DFT results

When the reaction O-[C3H9Si]* + HfI4 → O-HfI3* + [C3H9Si]I at a full inhibitor layer of (dimethylamino)trimethylsilane (bound by SiMe3(NMe2) + H* → SiC3H9* + C2H7N; 2.5 per nm²) on a-HfO2 (6.7 OH/nm²) (1.19 nm² of surface per supercell) is calculated with ωB97M-V//r2SCAN+rVV10 (remark: not checked against measurements; one patch of a glass that a learned potential made), the reaction energy (from the separated reactants to the separated products) is -0.38 eV.
We ran rev-vdW-DF2 on CH2CHCH2O* → CH2CHCH2* + O* on Ru(0001) (remark: not checked against measurements) and found that its reaction energy (each species adsorbed separately) is -0.97 eV.
When O2* dissociation to 2 O* on Rh(111) pre-covered with 6.0 Cl atoms/nm² (slab area 1.01 × 10⁻¹⁴ cm² per cell) is calculated with RPBE//rev-vdW-DF2 (remark: not checked against measurements), the reaction energy (each species adsorbed separately) is -1.89 eV.
We ran optB88-vdW//rev-vdW-DF2 on the reaction cyclo[C(CH2CH3)(SiI3)CHCHCHCH]* → (EtCp)* + SiI3* on Ni/Si-terminated NiSi(111) (remark: not checked against measurements) and found that its reaction energy (each species adsorbed separately) is -1.67 eV.
When SiH2Cl2* → SiH2Cl* + Cl* on Mo(111) is calculated with r2SCAN+rVV10//rev-vdW-DF2 (remark: not checked against measurements), the reaction energy (each species adsorbed separately) is -2.46 eV.
We ran optB88-vdW//rev-vdW-DF2 on the elementary step *SiI2N(C(CH3)(NCH(CH3)2))(CH(CH3)2) → *SiIN(C(CH3)(NCH(CH3)2))(CH(CH3)2) + *I on the Co/Si termination of CoSi(100) (remark: not checked against measurements) and found that its reaction energy (each species adsorbed separately) is -0.44 eV.
When the reaction SiBr4* → SiBr3* + Br* on Si-terminated Mo3Si(110) is calculated with RPBE//rev-vdW-DF2 (remark: not checked against measurements), the reaction energy (each species adsorbed separately) is -1.33 eV.
When the reaction benzaldehyde → benzaldehyde* (bound by its C and its O) on a-Al2O3 (7.2 OH/nm²) (1.11 nm² of surface per supercell) is calculated with rev-vdW-DF2//r2SCAN+rVV10 (remark: not checked against measurements; one patch of a glass that a learned potential made; the product is barely a minimum; the slab has a lower form), the reaction energy (from the separated reactants to the adsorbed products) is -0.11 eV.
When the reaction Ti(CH3CH(CH3)O)3(NH)* → Ti(CH3CH(CH3)OH)(CH3CH(CH3)O)2N* on N/Ti-terminated TiN(100) is calculated with r2SCAN+rVV10//rev-vdW-DF2 (remark: this method puts whole depositions too far uphill), the reaction energy (each species adsorbed separately) is 1.61 eV.
When the reaction Al(CH3CH(CH2)CH3)(Cp)* → Al(Cp)* + CH3CH(CH2)CH3* on Al-terminated Al3Ti(110) is calculated with rev-vdW-DF2 (remark: this method puts whole depositions too far uphill), the reaction energy (each species adsorbed separately) is 0.06 eV.
When the elementary step *PH → *H + *P on the Al/Ni-terminated (110) surface of NiAl is calculated with rev-vdW-DF2 (remark: not checked against measurements), the reaction energy (each species adsorbed separately) is -0.17 eV.
When the reaction Ru(tmm)(CO)3 → C7H5O3Ru* + H* (by C-H scission; Ru(tmm)(CO)3 = tricarbonyl(trimethylenemethane)ruthenium) on bare Ir(111) surface (1.02 nm² of surface per supercell) is calculated with rev-vdW-DF2//r2SCAN+rVV10 (remark: not checked against measurements), the reaction energy (from the separated reactants to the adsorbed products) is -2.75 eV.
We ran r2SCAN+rVV10 on the reaction NH2* + Si(OH)(OtBu)3 → C12H27O4Si* + NH3 (Si(OH)(OtBu)3 = tris(tert-butoxy)(hydroxy)silane) on a-Si3N4 slab terminated by NH2 (4.3 nm⁻²) and NH (4.3 nm⁻²) (1.16 nm² of surface per supercell) (remark: not checked against measurements; its edge-sharing tetrahedra may be unusually reactive; one patch of a glass that a learned potential made; the gaseous product is hardly bound there; the slab has a lower form) and found that its reaction energy (from the separated reactants to the adsorbed products) is -1.53 eV.
We ran r2SCAN+rVV10 on the reaction Cl* + H* → HCl(g) (recombinative desorption) at the two atoms of one dimer (Si-Cl and Si-H) on otherwise clean silicon (001) surface with 2×1 periodicity and a single arsenic atom immediately below the reaction site (slab model with a 2.36 nm² lateral cell) (remark: not checked against measurements) and found that its reaction energy (to the separated products) is 2.98 eV.
We ran rev-vdW-DF2//r2SCAN+rVV10 on the reaction SiH2Cl* → SiH* + HCl(g) (elimination from an adsorbed fragment; the group's Cl leaves with one of its own H atoms) at the two atoms of one dimer (Ge-SiH2Cl and Ge-H) on otherwise H-covered Si(001)-2×1 (2.36 nm² cell) (remark: not checked against measurements) and found that its reaction energy (to the separated products) is 2.57 eV, its reaction energy (to the adsorbed products, before desorption) is 2.35 eV and its desorption energy of the gaseous product is 0.22 eV.
We ran rev-vdW-DF2 on the reaction Al(C2H5)(MeCp)* → Al(C2H5)* + (MeCp)* on Al/Sc-terminated Al3Sc(111) (remark: this method puts whole depositions too far uphill) and found that its reaction energy (each species adsorbed separately) is -0.83 eV.
We ran optB88-vdW//r2SCAN+rVV10 on the reaction HfI4 → HfI3* + I* at a full inhibitor layer of butanal (bound by butanal → C4H7O* + ½ H2; 4.0 per nm²) on bare W(110) (1.48 nm² cell) (remark: not checked against measurements; the inhibitors move aside, over an unknown barrier) and found that its reaction energy (from the separated reactants to the adsorbed products) is 0.57 eV.
We ran RPBE//r2SCAN+rVV10 on the reaction BH2* → BH* + H* (decomposition of an adsorbed fragment; the group's H moves to a surface C atom that is bonded to its site) at two bonded surface atoms (Si-BH2 and bare C) on otherwise H-saturated 4H-SiC(11-20) (slab model with a 1.07 nm² lateral cell) (remark: not checked against measurements; other bonds change too; the initial surface has a lower form; the surface rearranged as it relaxed) and found that its reaction energy is 0.05 eV.
We ran rev-vdW-DF2 on r2SCAN+rVV10 geometries on the reaction Si-N + H2O → Si-OH + H-N of one molecule with one Si-N bond in hydrogenated amorphous silicon carbonitride (SiCN:H) with 21% H (modelled as Si46N32C26H28) (at one 1.81 Å bond picked as typical, with the attacked Si bonded to 3 N and 1 C, and the leaving N to 3 Si at angles of 113° and 121° to the bond) (remark: the same calculation in r2SCAN+rVV10 missed its lab check on reaction energies; the glass is a bond-switching model; other bonds change too; this glass's gap and easiest reactions may be those of defects) and found that its reaction energy (from the free gas and the empty glass, negative if favourable) is 1.24 eV.
When the reaction O-[C4H12NSi]* + Hf(OtBu)4 → O-Hf(OtBu)3* + [C4H12NSi]OtBu (Hf(OtBu)4 = tetrakis(tert-butoxo)hafnium) at a full inhibitor layer of bis(dimethylamino)dimethylsilane (bound by SiMe2(NMe2)2 + H* → SiC4H12N* + C2H7N; 2.1 per nm²), less one molecule per cell, on amorphous SiO2 with 4.1 OH per nm² (1.45 nm² cell) is calculated with HSE06-D3(BJ)//r2SCAN+rVV10 (remark: not checked against measurements; one patch of a glass that a learned potential made; the reference layer relaxed to a lower form; the slab has a lower form), the reaction energy (from the separated reactants to the adsorbed products) is -0.04 eV and the reaction energy (from the separated reactants to the separated products) is 0.18 eV.
When the reaction Y-O + H2O → Y-OH + H-O of one molecule with one Y-O bond in amorphous Y2Si2O7 (mean over 3 typical bonds) is calculated with rev-vdW-DF2 on r2SCAN+rVV10 geometries (remark: the same calculation in r2SCAN+rVV10 missed its lab check on reaction energies; a learned potential made the glass; the search is unsure in glasses with a metal; many such bonds gave no path; at some sites the attacked bond doesn't fully break), the reaction energy (from the free gas and the empty glass, negative if favourable) is 0.24 eV.
We ran rev-vdW-DF2 on adsorbed RuCl2(CO)3 + adsorbed Al → adsorbed RuCl(CO)3 + adsorbed AlCl on Al-terminated RuAl(100) (remark: this method puts whole depositions too far uphill) and found that its reaction energy (each species adsorbed separately) is -0.67 eV.
We ran HSE06-D3(BJ)//r2SCAN+rVV10 with a ωB97M-V cluster correction on the reaction Ga(CH3)3(g) → Ga(CH3)2* + CH3* (dissociative adsorption) at the two atoms of one dimer (bare Si and bare Si) on otherwise H-covered Si(001)-2×1 (2.36 nm² cell) (remark: not checked against measurements) and found that its reaction energy (from the separated reactants to the product) is -3.00 eV.
When the reaction Mo(MeCp)(CO)2(NO) → Mo(MeCp)(CO)(NO)* + CO (Mo(MeCp)(CO)2(NO) = dicarbonyl(methylcyclopentadienyl)(nitrosyl)molybdenum) on hydroxylated m-ZrO2(-111) slab carrying 4.5 bridging OH per nm² (1.33 nm² of surface per supercell) is calculated with r2SCAN+rVV10 (remark: not checked against measurements), the reaction energy (from the separated reactants to the adsorbed products) is -0.41 eV, the reaction energy (from the separated reactants to the separated products) is -0.19 eV and the desorption energy of the gaseous product is 0.22 eV.